When an O vacancy in a stack of monoclinic HfO$_{2}$(010) sandwiched between TiN(001) electrodes (2.0 angstrom from the electrode's outer atomic plane at interface no. 1, bonding partners 3 Hf and 1 Ti, 9.4×10¹³ per square centimetre) is calculated with HSE06 (remark: one site in one model), the number of electrons the electrode gains from the defect, from Bader analysis is 0.26. When an O vacancy with added 2 H near the interface of SiO2 on the polar faces of 4H-SiC (0.9 Å inside the amorphous SiO$_{2}$ layer from interface 1, which it forms with the Si face ((0001)) of 4H-SiC) is calculated with r2SCAN (remark: one site in one model; the passivant doesn't stay bonded at the defect; not checked against measurements), the binding energy (positive if bound) relative to 2 separate atoms of interstitial H 4.1 Å into the amorphous SiO2 (Fermi level at the VBM of 4H-SiC) is 1.33 eV. When the He + Mn system (two neutral atoms in free space) (most stable electronic state found) is calculated with scalar-relativistic r2SCAN, the highest occupied one-electron energy level at an internuclear separation of 0.05 Å is -3.50 eV, the highest occupied one-electron energy level at an internuclear separation of 0.07 Å is -3.24 eV, the highest occupied one-electron energy level at an internuclear separation of 0.1 Å is -3.79 eV, the highest occupied one-electron energy level at an internuclear separation of 0.125 Å is -3.97 eV, the highest occupied one-electron energy level at an internuclear separation of 0.15 Å is -3.97 eV and the highest occupied one-electron energy level at an internuclear separation of 0.2 Å is -3.45 eV. When the reaction O-H* + SnMe4 → O-SnMe3* + CH4 (first ligand exchange) on hydroxylated β-Ga2O3(010), with 5.8 terminal OH and 5.8 bridging OH per nm² (1.37 nm² cell) is calculated with transition-state theory on HSE06-D3(BJ)//r2SCAN+rVV10 (remark: r2SCAN+rVV10 missed its lab check on barriers), the log10 k (s⁻¹) for barrier crossing from the adsorbed state, 100 °C is -5.6, the log10 k (s⁻¹) for barrier crossing from the adsorbed state, 200 °C is -1.8, the log10 k (s⁻¹) for barrier crossing from the adsorbed state, 300 °C is 0.7 and the log10 k (s⁻¹) for barrier crossing from the adsorbed state, 400 °C is 2.4. We ran rev-vdW-DF2//r2SCAN+rVV10 on dicarbonyl(methylcyclopentadienyl)(nitrosyl)molybdenum adsorbed on a full inhibitor layer of acetic acid (bound by AcOH + NH2* → C2H3O2* + NH3; 4.3 per nm²), less one molecule per cell, on amorphous Si3N4 with 4.3 NH2 and 4.3 NH per nm² (1.16 nm² cell) (remark: not checked against measurements; one patch of a glass that a learned potential made; the slab has a lower form) and found that its E$_{ads}$ of the molecule (negative = bound) is -0.72 eV. We ran RPBE on a single Rh adatom on 2 ML pseudomorphic Ru/Rh(111) (remark: not checked against measurements; the added element's arrangement is assumed) and found that its minimum activation energy for surface diffusion by hopping is 0.426 eV. We ran LAK on SrAg$_{2}$Si$_{2}$ (strontium silver silicide) (space group #139) (cell and coordinates from the r²SCAN meta-GGA) and found that its ⟨v$_{F}$⟩ is 8.93 ×10⁵ m/s. We ran harmonic transition-state theory on rev-vdW-DF2 on the H-transfer step from adsorbed CH$_{2}$CH$_{2}$CHC to the Ru(0001) surface, CH$_{2}$CH$_{2}$CHC* → CHCH$_{2}$CHC* + H* (remark: this method missed its lab check on barriers) and found that its log₁₀ of the forward rate constant k$_{f}$ (s⁻¹) at 200 °C is 10.1, its log₁₀ of the forward rate constant k$_{f}$ (s⁻¹) at 300 °C is 10.6, its log₁₀ of the forward rate constant k$_{f}$ (s⁻¹) at 400 °C is 11.0 and its log10 of the backward rate constant in site⁻¹ s⁻¹ at 300 °C and unit coverages is 6.5. When C on Se's site in Ge4Se3S (space group P-1) (an ordered alloy, on the 2i site with 3 Ge neighbours at a mean 2.57 Å) is calculated with DD-RSH-CAM (remark: may be too deep; a less sure level), the (0/-1) thermodynamic transition level above the valence band edge is 0.17 eV and the (0/-1) thermodynamic transition level below the conduction band edge is 1.25 eV. We ran HSE06 (relaxed in HSE06) on a single water molecule incorporated molecularly or as two hydroxyl groups in amorphous indium gallium zinc oxide (In:Ga:Zn = 4:1:1) (at a site beside a void where it rests at charge 0 as two hydroxyls, with O bonded to In at 2.06 Å, In at 2.18 Å, and O bonded to Zn at 1.98 Å, In at 2.10 Å, Fermi level at the conduction band minimum, against water vapour) (remark: a learned potential made the glass; not checked against measurements, and a related check on crystals missed; without dispersion; one site in one model; includes a lasting rearrangement of the glass) and found that its formation energy in charge state 0 is -1.89 eV. We ran r2SCAN+rVV10 on the band of the scissor of PH2 bonded to Si (one mode per cell) at the reacting site after the step PH3(g) → PH2* + H* (at two neighbouring top atoms (bare Si and bare Si)) on otherwise H-covered Si(111) (1.2 nm² cell) (remark: not checked against measurements; this method's intensities are noisy on Si and Ge, and weak ones by twofold or more; the product may have lower forms) and found that its per-cell infrared absorption intensity for light polarized normal to the surface is 2.8 km/mol. We ran HSE06 on r2SCAN+rVV10 geometries on HfO$_{2}$ (Pca2₁) doped with Ti at 6.25% of the cation sublattice (uniform switching through the tetragonal structure, (111) film, ε$_{biax}$ = +1%, one quasirandom Hf$_{30}$Ti$_{2}$O$_{64}$ cell) (remark: not checked against measurements; the tetragonal structure is distorted) and found that its polarization switching barrier is 70.8 meV per formula unit. We ran HSE06 on V$_{Hf}$ in HfSiO$_{4}$ (hafnium orthosilicate) (space group #141) (charge +2, spin 1, about C2 symmetry, nucleus: O with 1 Si at 1.60 Å and 2 Hf at 2.14 to 2.29 Å, 2.78 Å from the atom with the most spin, mean of 2 alike) (remark: the state is in doubt) and found that its a$_{iso}$(¹⁷O) is -0.73 MHz, its ¹⁷O axial hyperfine parameter b with A∥ = a + 2b is -2.23 MHz, its ¹⁷O quadrupolar coupling constant C$_{Q}$ is -2.89 MHz, its quadrupole asymmetry parameter is 0.80, its site spin magnetisation (Voronoi-cell integration) is 0.022 electrons and its PAW-sphere p spin population of the atom is 0.021 electrons. When the gas-phase oxidative addition Rh(C2H4)Cp + H2O → RhH(C2H4)Cp(OH) is calculated with CCSD(T)//ωB97X-D3(BJ) (remark: the same calculation in ωB97M-V missed its lab check on transition metals' reaction enthalpies), the enthalpy of reaction at 298 K is -22.9 kJ mol⁻¹. When an inhibitor layer of hexanethiol (bound by HexSH → C6H13S* + ½ H2) on bare (110) face of tungsten (lateral cell area: 1.48 nm²) is calculated with RPBE//r2SCAN+rVV10 (remark: r2SCAN+rVV10 missed its lab check on layers' densities and losses), the reaction energy per added molecule from 4 to 4.7 per nm² is -0.50 eV, the reaction energy per added molecule from 4.7 to 5.4 per nm² is 0.09 eV, the reaction energy per added molecule from 5.4 to 6.1 per nm² is 0.53 eV and the reaction energy per added molecule from 6.1 to 6.7 per nm² is 5.17 eV. When the (F$_{O}$ + V$_{O}$) complex in HfZrO$_{4}$ (HZO) (space group #7) (polar orthorhombic polymorph, Hf/Zr ordered on alternate (001) planes, net charge +1, on O sites with coordination shells [2 Hf at 2.12–2.24 Å + 2 Zr at 2.15–2.26 Å] and [2 Hf at 2.04–2.13 Å + 1 Zr at 2.17 Å]) is calculated with r2SCAN, the Bader charge of one Hf atom 1.3 Å from the defect center is 2.33 e, the Bader charge of one O atom 1.9 Å from the defect center is -1.36 e, the Bader charge of one O atom 2.2 Å from the defect center is -1.33 e, the Bader charge of one O atom 2.7 Å from the defect center is -1.32 e, the Bader charge of one Hf atom 2.9 Å from the defect center is 2.66 e and the Bader charge of one Zr atom 2.9 Å from the defect center is 2.54 e. We ran r2SCAN on B$_{Ge}$ in zinc-blende SiGe (an ordered alloy, charge -1, Td symmetry, local vibrational mode: the 2nd highest of 2, 3-fold degenerate, in a phonon gap) and found that its maximum kinetic energy distribution (KED) fraction among the 4 silicon atoms 2.10 Å from the defect's boron is 0.13, its proportion of the vibrational mode's kinetic energy localised on the boron of the defect is 0.13, its mode KE fraction on one Si at 2.10 Å from defect B (2nd highest of 4 values) is 0.13, its mode KE fraction on one Si at 2.10 Å from defect B (3rd highest of 4 values) is 0.13, its 4th largest fractional contribution to the mode kinetic energy among the 4 Si neighbours 2.10 Å away from the B of the defect is 0.13 and its largest single-atom fractional contribution to the kinetic energy of the mode among 3 nearby germanium atoms is 0.02. We ran rev-vdW-DF2//r2SCAN+rVV10 on the reaction Mg* + 2 Cl* + 2 HCOOH(g) → Mg vacancy + Mg(HCOO)2(g) + 2 HCl(g) at a top Mg atom (originally bonded to 5 Cl) on MgCl$_{2}$(10$\bar{1}$4) slab (lateral cell area of 1.56 nm²) (remark: r2SCAN+rVV10 missed its lab check on which materials etch) and found that its net reaction energy per atom removed is 2.62 eV. When an O atom (bonded to 2 Ga and 1 Zn; 1.50 Å from the defect) at interstitial H (charge +1; as a hydroxyl; nearest metals Zn at 2.5 Å, Zn at 2.5 Å, In at 2.5 Å, Ga at 2.8 Å and Ga at 2.8 Å) in amorphous In-Ga-Zn oxide (In:Ga:Zn = 4:2:3) is calculated with HSE06 on r2SCAN geometries (remark: such values missed their lab check; a learned potential made the glass), the ¹⁷O C_Q is 3.99 MHz. When vacancy-compensated Ba-doped ZrO$_{2}$ in the antipolar Pbca structure, 3.12% Ba on cation sites, 1.56% V_O on O sites (lattice-matched to the polar phase's (001) plane under -3% biaxial strain, own minimum-energy orientation, cation disorder from a single Zr$_{31}$BaO$_{63}$ SQS) is calculated with r2SCAN (remark: not checked against measurements), the relative energy (polar Pca2_1 film = 0) is -78.3 meV per formula unit. We ran r2SCAN+rVV10 on Cl$_{2}$/Ir(111), clean surface (coverage 0.98 per nm², reacted: split into 2 × Cl (on Ir), 1 Cl-Cl bond opened) and found that its minimum Cl-Ir distance between adsorbate Cl and surface Ir is 2.46 Å. We ran optB88-vdW//rev-vdW-DF2 on the H-transfer step from adsorbed CH$_{3}$C to the Ni(111) surface, CH$_{3}$C* → CH$_{2}$C* + H* (remark: the same calculation in rev-vdW-DF2 missed its lab check) and found that its transition-state energy relative to the adsorbed reactant is 0.99 eV. We ran PBEsol on Mo-site Ti at an edge dislocation with b ∥ ⟨100⟩ in Mo (molybdenum) (space group #229) (dislocation with b = ⟨100⟩ lying along ⟨011⟩ in the (011) slip plane, defect–image distance 8.9 Å along the line) and found that its nearest-neighbor distance of Ti in the bulk is 2.72 Å and its net charge on the titanium atom from Löwdin population analysis, in the bulk is 0.28 e. When wurtzite AlN with Zn on 8.33% of the cation sites and O on 8.33% of the anion sites (no applied stress, one SQS realization with cell contents Al$_{44}$Zn$_{4}$N$_{44}$O$_{4}$) is calculated with r2SCAN+rVV10, the mean Z* of O normal to the c axis is -2.31 e and the mean Z*$_{∥}$(O), parallel to c is -2.43 e.